Simulation summary

Task: estimate the r²SCAN result for a (01-12) slab of Fe6Ta6W in R-3m.
Answer: surface formation energy 2.95 J/m^2

Task: estimate the r²SCAN+D4 result for a (10-17) slab of GeSb2Se4 in R3m (remark: may be polar).
Answer: surface formation energy 0.37 J/m^2

Q: What does r²SCAN give for a (110) slab of O7Rh2Th2 in Fd-3m (remark: may be polar)?
A: The surface formation energy is 1.17 J/m^2.

Task: estimate the r²SCAN result for a (101) slab of AgBa2Cu3 in Imm2.
Answer: surface formation energy 0.71 J/m^2

Q: What does r²SCAN+rVV10 give for a (110) slab of Al4As4MgTe in Cmc2_1?
A: The surface formation energy is 0.74 J/m^2.

Task: estimate the r²SCAN+rVV10 result for a (11-20) slab of ordered Hg0.5Zn0.5Se0.5S0.5 in R3m.
Answer: surface formation energy 0.44 J/m^2

Task: estimate the r²SCAN result for the (0001) surface of LaZn3As3 in P-3m1.
Answer: surface formation energy 0.21 J/m^2

Task: estimate the r²SCAN result for a (100) slab of PrRu2Si2 in Fddd.
Answer: surface formation energy 1.73 J/m^2

Q: What does r²SCAN+rVV10 give for a (102) slab of BrCs2N3 in I4/mmm?
A: The surface formation energy is 0.28 J/m^2.

Task: estimate the PBEsol result for a (001) slab of IrPt3Si2 in P-4m2.
Answer: surface formation energy 2.20 J/m^2

Q: What does r²SCAN give for a (001) slab of As2K3PZn3 in Cmcm (remark: may be polar)?
A: The surface formation energy is 0.49 J/m^2.

Task: estimate the r²SCAN result for a (107) slab of Ge8Ni8Y3 in I4/mmm (non-spin-polarized).
Answer: surface formation energy 1.27 J/m^2

Q: What does r²SCAN+rVV10 give for a (10-1) slab of GaN3Sr3 in P2_1/c?
A: The surface formation energy is 1.04 J/m^2.

Q: What does r²SCAN give for a (20-21) slab of Fe2P-type CoNiP (non-spin-polarized)?
A: The surface formation energy is 2.12 J/m^2.

Task: estimate the r²SCAN+rVV10 result for a (001) slab of IrTe4Y in Pnma (remark: perhaps lowered by a distortion).
Answer: surface formation energy 0.61 J/m^2

Q: What does r²SCAN give for the (40-1) surface of Li4Sc3Zr7Ir8Cu3Sn6Sb4 in Cm (remark: may be polar)?
A: The surface formation energy is 1.67 J/m^2.